[DFT-PBEsol] Mo2WTa(100) surface in Immm, t_film = 11.1 Å: surface energy = 3.92 J/m²
[HISS] ordered Ta0.2Nb0.8Mo(110) surface in P4/mmm, t_film = 9.0 Å (remark: doubtful): density of states within about 0.2 eV of the Fermi level = 0.649 states/eV per atom